reaction Ir(C2H4)2(acac)* → Ir(CH3C(O)CC(CH3)O)(C2H4)2* + H* on Ir(111) precovered with 2.5 acac per nm², 1.61 nm² cell, acac: acetylacetonate / r2SCAN+rVV10//rev-vdW-DF2 (remark: the same calculation in rev-vdW-DF2 missed its lab check on clean surfaces' barriers; the barrier may be far too high, as the path may not begin at the reactant's lowest pose) / reaction barrier measured from the adsorbed reactant 0.70 eV
loss of one H atom from adsorbed (CH3)3CNH2 to the Mo(110) surface, leaving (CH3)3CNH* and H*, at a bromine precoverage of 5.3 atoms per nm², 1.12 nm² cell / r2SCAN+rVV10//rev-vdW-DF2 (remark: the same calculation in rev-vdW-DF2 missed its lab check on clean surfaces' barriers; the layer rearranges into a higher form than its reference, and a lower one may exist) / reaction barrier measured from the adsorbed reactant 1.13 eV / ΔETS relative to the clean surface (gas-phase reference for both) 0.83 eV
H-elimination step BH2N(C(CH3)(NCH3))(CH3)(ad) → BHN(C(CH3)(NCH3))(CH3)(ad) + H(ad) on Ru(10-15) / optB88-vdW//rev-vdW-DF2 (remark: the same calculation in rev-vdW-DF2 missed its lab check; a lower, chelated state may have been missed) / reaction barrier measured from the adsorbed reactant 0.18 eV
the reaction cyclo[CH2CH2CH2CH2CH2CH]* → cyclo[CH2CH2CH2CH2CHCH]* + H* on Rh(100) / r2SCAN+rVV10//rev-vdW-DF2 (remark: the same calculation in rev-vdW-DF2 missed its lab check) / reaction barrier measured from the adsorbed reactant 0.29 eV